According to r2SCAN+rVV10, a C atom (bonded to 3 H and C) of intact adsorbed EtCOOH on clean α-Al₂O₃(0001) (adsorbate coverage of 0.73 per nm²) (remark: at best metastable, as a reacted form is lower) has a r(C-H) of 1.09 Å, a carbon–carbon bond length of 1.54 Å and a height z (z = 0 at the top heavy atom of the adsorbate-free surface) of 2.9 Å.
According to r2SCAN+rVV10, a C atom (in C6H16NSi; bonded to 3 H and Si; one of 2 alike) of the adsorbed product of the step O-H* + SiMe3(NEt2) → O-SiMe2(NEt2)* + CH4 on non-crystalline SiO₂ carrying 4.1 OH per nm² of surface (adsorbate coverage of 0.69 per nm²) (remark: one small patch, and a learned potential made the glass; the surface is metastable, as it has a lower form; the product may have lower forms) has a r(C-H) of 1.09 Å, a r(C-Si) of 1.86 Å and a height z (z = 0 at the top heavy atom of the adsorbate-free surface) of 1.7 Å.